Calculated properties

Formula; System; Functional; Remark; d(C–H) [Å]; d(C–Si) [Å]; Vertical offset Δz from the highest non-H atom of the pre-adsorption surface [Å]
dried amorphous SiO2 surface with strained, exposed Si and a free OH density of 1.4 nm⁻²; "C atom (in C3H9Si; bonded to 3 H and Si; one of 3 alike) of the adsorbed product of the step O-H* + SiMe3(NMe2) → O-SiMe3* + HNMe2, coverage = 0.69/nm2"; r2SCAN+rVV10; "one small patch, and a learned potential made the glass; the surface is metastable, as it has a lower form; the product may have lower forms"; 1.09; 1.86; 2.0